First-principles data

## tetragonal Pd4NiAlP (P4/mmm), zinc substituting for palladium, 1 in 16
r2SCAN+rVV10 results
substitution energy: 0.9 eV

## orthorhombic Sn2CN2O (Pccn), chlorine substituting for oxygen, 1 in 8
DFT-HSE06 results
substitution energy: 2.8 eV

## scheelite-type scandium vanadate, bismuth substituting for scandium, 1 in 8
DFT (LDA) results
remark: doubtful: it includes the strain energy of another functional's geometry
substitution energy: 6.7 eV

## tetragonal SrMg5Y4 (P4/mmm), hafnium substituting for yttrium (next to 8 Mg and 6 Y), 1 in 16
PET-MAD-S 1.6 (machine-learned potential) results
substitution energy: 1.0 eV

## Y4SiPTe2 (P2/m), As substituting for Si, 1 in 4
DFT-HSE06 results
substitution energy: -1.7 eV

## tetragonal SrPdAgSi2 (I-4m2), barium substituting for strontium, 1 in 5
PET-OMAD-S (machine-learned potential) results
substitution energy: 0.5 eV

## orthorhombic Cu4In3Sn (Pmm2), lead substituting for indium (site 2 of 3), 1 in 12
AM05 results
remark: doubtful: it includes the strain energy of another functional's geometry
substitution energy: 0.4 eV

## CoSi4 (P3121), Ni substituting for Co, 1 in 6
DFT-r2SCAN results
substitution energy: 0.5 eV

## rock-salt niobium carbide (Fm-3m), tungsten substituting for niobium, 1 in 16
mBEEF results
remark: doubtful
substitution energy: 1.7 eV

## trigonal Zr3Se2Te4 (P-3m1), arsenic substituting for selenium, 1 in 8
MACE-MPA-0 (machine-learned potential) results
remark: doubtful: it includes the strain energy of another functional's geometry
substitution energy: 1.9 eV

## rhombohedral BaRh4O8 (R-3m), selenium substituting for oxygen (site 1 of 2), 1 in 16
MS-PBEl results
remark: doubtful: it includes the strain energy of another functional's geometry
substitution energy: 1.2 eV

## rhombohedral Rh3Sn4 (R-3m), silver substituting for rhodium (next to 2 Rh and 6 Sn), 1 in 12
DFT-HSE06 results
substitution energy: 1.0 eV

## orthorhombic Ti3Si (Cmcm), aluminum substituting for silicon, 1 in 8
DFT-PBEsol results
substitution energy: 1.0 eV

## NiAs-type AlP (P63/mmc), Te substituting for P, 1 in 18
DFT-r2SCAN results
remark: doubtful
substitution energy: 0.6 eV

## trigonal Nb6FeSn2 (P31m), arsenic substituting for tin, 1 in 6
r2SCAN+SOC results
remark: doubtful: it includes the strain energy of another functional's geometry
substitution energy: -1.5 eV

## orthorhombic Mo4NiCuAl10 (Pmmm), tin substituting for aluminum (next to 6 Al, 2 Cu and 4 Mo), 1 in 20
DFT-PBEsol results
substitution energy: 0.7 eV

## stannite copper cadmium tin selenide, bismuth substituting for tin, 1 in 4
r2SCAN+D3(BJ)-ATM results
substitution energy: 1.1 eV

## monoclinic YZr2Zn9 (C2/m), tantalum substituting for zirconium, 1 in 6
DFT-PBEsol results
substitution energy: 0.9 eV

## orthorhombic EuNiSi2 (Cmcm), calcium substituting for europium, 1 in 8
DFT-PBEsol results
remark: not the ground state
substitution energy: 0.5 eV

## VNi (P4/nmm), Au substituting for Ni, 1 in 16
DFT (LDA) results
remark: doubtful: it includes the strain energy of another functional's geometry
substitution energy: 0.8 eV

## monoclinic ScInGaN3 (C2/m), tin substituting for gallium (site 1 of 2), 1 in 4
DFT (LDA) results
remark: doubtful: it includes the strain energy of another functional's geometry
substitution energy: 1.7 eV

## hexagonal La2O3 (P-3m1), Se substituting for O (6-fold site), 1 in 18
DFT-HSE06 results
substitution energy: 2.6 eV

## tetragonal ordered Mg0.5Cd0.25Zn0.25S (I-42m), silver substituting for cadmium, 1 in 5
PET-OMat-S (machine-learned potential) results
substitution energy: 1.5 eV

## monoclinic Co6Cu (C2/m), gallium substituting for cobalt (next to 10 Co and 2 Cu), 1 in 30
DFT-r2SCAN results
substitution energy: -0.2 eV

## monoclinic alumina (Al2O3) (Pm), chlorine substituting for oxygen (site 8 of 9), 1 in 18
r2SCAN+D3(BJ) results
substitution energy: 5.2 eV

## orthorhombic Na3AlAs2 (Ibam), selenium substituting for arsenic, 1 in 16
PET-OMat-S (machine-learned potential) results
substitution energy: -0.9 eV

## trigonal SnB2O3F2 (P31m), germanium substituting for tin, 1 in 8
DFT-HSE06 results
remark: doubtful: it includes the strain energy of another functional's geometry
substitution energy: 0.6 eV

## orthorhombic Al3P2As (Cmc21), lead substituting for aluminum (site 2 of 3), 1 in 36
PBEsol+D3(BJ) results
remark: doubtful: it includes the strain energy of another functional's geometry
substitution energy: 2.3 eV

## In4PAsSb2 (Amm2), S substituting for As, 1 in 4
DFT-PBEsol results
substitution energy: -0.2 eV

## L12 MnNi3 (Pm-3m), Pb substituting for Mn, 1 in 8
TM results
remark: doubtful: it includes the strain energy of another functional's geometry
substitution energy: 1.2 eV

## monoclinic As2SSe2 (C2/m), cadmium substituting for arsenic (6-fold site), 1 in 12
HSE06+D3(BJ) results
remark: doubtful: it includes the strain energy of another functional's geometry
substitution energy: -0.4 eV

## orthorhombic Sc7Te (Cmcm), bromine substituting for tellurium, 1 in 4
DFT-HSE06 results
remark: doubtful: it includes the strain energy of another functional's geometry
substitution energy: 0.9 eV